crystal, system, functional, remark, result
bare tungsten(110), "reaction HfCp(NMe2)3 → Hf(C5H5)(NMe2)2* + NMe2* (HfCp(NMe2)3 = (cyclopentadienyl)tris(dimethylamido)hafnium) at a full inhibitor layer of ethanethiol (bound by EtSH → C2H5S* + ½ H2; 6.1 per nm²), in-plane cell area 1.48 nm², pressure of the gas 10 Pa", transition-state theory on r2SCAN+rVV10, "not checked against measurements; from a constrained structure, not a true saddle; with estimated vibrations", log10 of the rate constant of the reaction from the adsorbed state in s⁻¹ (250 °C) -44.2
bare Cu(111), "reaction Ru(tmm)(CO)3 → Ru(tmm)(CO)2* + CO* (Ru(tmm)(CO)3 = tricarbonyl(trimethylenemethane)ruthenium) at a full inhibitor layer of CF3COOH (bound by CF3COOH → C2O2F3* + ½ H2; 6.1 per nm²), 1.48 nm² cell, gas at 10 Pa", transition-state theory on optB88-vdW//r2SCAN+rVV10, "not checked against measurements; a surface atom is drawn up, over an unknown barrier; an unconfirmed saddle; with estimated vibrations", log10 of the rate constant of the reaction from the adsorbed state in s⁻¹ (250 °C) -4.9
bare NiAl(110), "reaction Ru(dmbd)(CO)3 → C9H9O3Ru* + H* (by C-H scission; Ru(dmbd)(CO)3 = tricarbonyl(2,3-dimethylbutadiene)ruthenium), 0.92 nm² cell, gas at 10 Pa", transition-state theory on rev-vdW-DF2//r2SCAN+rVV10, this method missed its lab check on sticking probabilities; other bonds change too; the adsorbed molecule has a nearly broken bond; with estimated vibrations, log10 of the rate constant of the reaction from the adsorbed state in s⁻¹ (250 °C) 3.0
non-crystalline HfO2 with 6.7 surface OH groups per square nanometer, "reaction O-[C3H9Si]* + ZrCl4 → O-ZrCl3* + [C3H9Si]Cl at a full inhibitor layer of (dimethylamino)trimethylsilane (bound by SiMe3(NMe2) + H* → SiC3H9* + C2H7N; 2.5 per nm²), in-plane cell area 1.19 nm², pressure of the gas 10 Pa", transition-state theory on HSE06-D3(BJ)//r2SCAN+rVV10, not checked against measurements; one patch of a glass that a learned potential made; with estimated vibrations, log10 of the rate constant of the reaction from the adsorbed state in s⁻¹ (250 °C) 0.4
bare TiN(100), "reaction [C2H6N]* + Mo(CO)6 → [C2H6N]Mo(CO)5* + CO at a full inhibitor layer of bis(dimethylamino)dimethylsilane (bound by SiMe2(NMe2)2 → SiC4H12N* + C2H6N*; 1.1 per nm²), 1.78 nm² cell, gas at 10 Pa", transition-state theory on optB88-vdW//r2SCAN+rVV10, not checked against measurements; an unconfirmed saddle; with estimated vibrations, log10 of the rate constant of the reaction from the adsorbed state in s⁻¹ (250 °C) -7.8
"Cu2O(100) with 5.6 bridging OH per nm² (a model of copper's native oxide), carrying the product of O-H* + MoOF4 → O-MoOF3* + HF", "reaction MoOF3* + H2 → MoHF3(OH)*, 1.43 nm² cell, gas at 10 Pa", transition-state theory on rev-vdW-DF2//r2SCAN+rVV10, not checked against measurements; the precursor's own reaction is doubtful; with estimated vibrations, log10 of the rate constant of the reaction from the adsorbed state in s⁻¹ (250 °C) -4.9
bare Mo(110), "reaction Hf(MeCp)2Me2 → Hf(MeCp)Me2* + MeCp* (Hf(MeCp)2Me2 = dimethylbis(methylcyclopentadienyl)hafnium), 1.12 nm² cell, gas at 10 Pa", transition-state theory on optB88-vdW//r2SCAN+rVV10, r2SCAN+rVV10 missed its lab check on sticking probabilities; a higher saddle may lie on the way; crowded by its periodic images; the adsorbed molecule has a nearly broken bond; the saddle covers only part of the step; the saddle may be that of another motion; with estimated vibrations, log10 of the rate constant of the reaction from the adsorbed state in s⁻¹ (250 °C) 12.1
"CoSi2(111) (bare, Si-Co-Si termination)", "reaction [C4H9S]* + Hf(NMe2)4 → NMe2* + [C4H9S]Hf(NMe2)3 (Hf(NMe2)4 = tetrakis(dimethylamido)hafnium) at a full inhibitor layer of butanethiol (bound by BuSH → C4H9S* + H*; 3.6 per nm²), in-plane cell area 1.10 nm², pressure of the gas 10 Pa", transition-state theory on rev-vdW-DF2//r2SCAN+rVV10, "not checked against measurements; a higher saddle may lie on the way; from a constrained structure, not a true saddle; the true top may be higher; with estimated vibrations", log10 of the rate constant of the reaction from the adsorbed state in s⁻¹ (250 °C) -28.0
(0001) face of beta-Si3N4 with a mixed termination of 6.0 Cl and 6.0 NH per square nanometre, "reaction N-H* + HfCl4 → N-HfCl3* + HCl, in-plane cell area 1.50 nm², pressure of the gas 10 Pa", transition-state theory on ωB97M-V//r2SCAN+rVV10, r2SCAN+rVV10 missed its lab check on sticking probabilities; a lower path may exist; with estimated vibrations, log10 of the rate constant of the reaction from the adsorbed state in s⁻¹ (250 °C) -22.1
non-crystalline SiO2 with 4.1 surface OH groups per square nanometer, "reaction O-[C5H10F3Si]* + HfCl4 → O-HfCl3* + [C5H10F3Si]Cl at a full inhibitor layer of (dimethylamino)dimethyl(3,3,3-trifluoropropyl)silane (bound by SiMe2(C2H4CF3)(NMe2) + H* → SiC5H10F3* + C2H7N; 2.1 per nm²), in-plane cell area 1.45 nm², pressure of the gas 10 Pa", transition-state theory on ωB97M-V//r2SCAN+rVV10, not checked against measurements; one patch of a glass that a learned potential made; the slab has a lower form; with estimated vibrations, log10 of the rate constant of the reaction from the adsorbed state in s⁻¹ (250 °C) -5.6
non-crystalline Al2O3 with 7.2 surface OH groups per square nanometer, "reaction ZnEt2 → ZnEt* + Et* (ZnEt2 = diethylzinc), in-plane cell area 1.11 nm², pressure of the gas 10 Pa", transition-state theory on HSE06-D3(BJ)//r2SCAN+rVV10, "r2SCAN+rVV10 missed its lab check on sticking probabilities; an approximate top, which may be no true saddle; one patch of a glass that a learned potential made; other bonds change too; the slab has a lower form; with estimated vibrations", log10 of the rate constant of the reaction from the adsorbed state in s⁻¹ (250 °C) 1.7
"Ru(0001), with a quarter layer of O in hcp hollows (2×2)", "reaction [C4H9S]* + Ru(EtCp)2 → EtCp* + [C4H9S]Ru(EtCp) (Ru(EtCp)2 = bis(ethylcyclopentadienyl)ruthenium) at a full inhibitor layer of butanethiol (bound by BuSH → C4H9S* + ½ H2; 5.7 per nm²), 1.76 nm² cell, gas at 10 Pa", transition-state theory on rev-vdW-DF2//r2SCAN+rVV10, "not checked against measurements; a surface atom is drawn up, over an unknown barrier; from a constrained structure, not a true saddle; with estimated vibrations", log10 of the rate constant of the reaction from the adsorbed state in s⁻¹ (250 °C) -63.5
bare rhodium(111), "reaction [C4H9S]* + MoCl5 → Cl* + [C4H9S]MoCl4 at a full inhibitor layer of butanethiol (bound by BuSH → C4H9S* + ½ H2; 7.0 per nm²), less one molecule per cell,, in-plane cell area 0.99 nm², pressure of the gas 10 Pa", transition-state theory on rev-vdW-DF2//r2SCAN+rVV10, "not checked against measurements; a higher saddle may lie on the way; a lower path may exist; each molecule is taken to wait as the bound ion; from a constrained structure, not a true saddle; its electronic state is in doubt; r2SCAN+rVV10's magnetism here may be an artefact; the adsorbed precursor is ionized, so this holds only at about one per cell; the reference layer relaxed to a lower form; the true top may be higher; with estimated vibrations", log10 of the rate constant of the reaction from the adsorbed state in s⁻¹ (400 °C) -17.2
"Si(110), with one H on each top Si atom", "reaction Si-H* + Ge2H6 → Si-GeH2(GeH3)* + H2, 1.25 nm² cell, gas at 10 Pa", transition-state theory on HSE06-D3(BJ)//r2SCAN+rVV10, r2SCAN+rVV10 missed its lab check on sticking probabilities; a lower path may exist; with estimated vibrations, log10 of the rate constant of the reaction from the adsorbed state in s⁻¹ (250 °C) -11.3
wurtzite CoO(0001) with 5.7 bridging OH per nm² (a model of cobalt's native oxide), "reaction Ru(tmm)(CO)3 → C7H5O3Ru* + H* (by C-H scission, and then H2O leaves to the gas; Ru(tmm)(CO)3 = tricarbonyl(trimethylenemethane)ruthenium) at a full inhibitor layer of butanethiol (bound by BuSH + OH* → C4H9S* + H2O; 5.7 per nm²), less one molecule per cell,, 1.40 nm² cell, gas at 10 Pa", transition-state theory on optB88-vdW//r2SCAN+rVV10, "not checked against measurements; from a constrained structure, not a true saddle; the highest top is that of the by-product's leaving; the true top may be higher; this method nearly closes the oxide's gap; with estimated vibrations", log10 of the rate constant of the reaction from the adsorbed state in s⁻¹ (250 °C) -18.5
hydroxylated wz-ZnO(0001) slab with a bridging OH surface density of 5.6 nm⁻², "reaction [C6H6N]* + HfCl4 → Cl* + [C6H6N]HfCl3 at a full inhibitor layer of aniline (bound by aniline + OH* → C6H6N* + H2O; 4.9 per nm²), less one molecule per cell,, in-plane cell area 1.44 nm², pressure of the gas 10 Pa", transition-state theory on HSE06-D3(BJ)//r2SCAN+rVV10, "not checked against measurements; from a constrained structure, not a true saddle; the constraint may raise the top; the polar slab has an unscreened field; with estimated vibrations", log10 of the rate constant of the reaction from the adsorbed state in s⁻¹ (250 °C) 1.0
"disordered RuO2 layer on Ru(0001), with 3.8 OH per nm² (a model of ruthenium's native oxide)", "reaction Ru(EtCp)2 → C14H17Ru* + H* (by C-H scission; Ru(EtCp)2 = bis(ethylcyclopentadienyl)ruthenium) at a full inhibitor layer of bis(dimethylamino)dimethylsilane (bound by SiMe2(NMe2)2 + H* → SiC4H12N* + C2H7N; 1.9 per nm²), less one molecule per cell,, 1.57 nm² cell, gas at 10 Pa", transition-state theory on rev-vdW-DF2//r2SCAN+rVV10, not checked against measurements; an unconfirmed saddle; its electronic state is in doubt; one patch of a glass that a learned potential made; with estimated vibrations, log10 of the rate constant of the reaction from the adsorbed state in s⁻¹ (250 °C) 2.0
(0001) facet of hexagonal La2O3 bearing 10.0 hydroxyl (OH) groups per square nanometer, "reaction Ru(EtCp)2 → Ru(EtCp)* + EtCp* (Ru(EtCp)2 = bis(ethylcyclopentadienyl)ruthenium), in-plane cell area 1.20 nm², pressure of the gas 10 Pa", transition-state theory on HSE06-D3(BJ)//r2SCAN+rVV10, "r2SCAN+rVV10 missed its lab check on sticking probabilities; crowded by its periodic images; the saddle covers only part of the step; the slab has a lower form; the surface has many forms, and lower ones may exist; with estimated vibrations", log10 of the rate constant of the reaction from the adsorbed state in s⁻¹ (250 °C) -15.9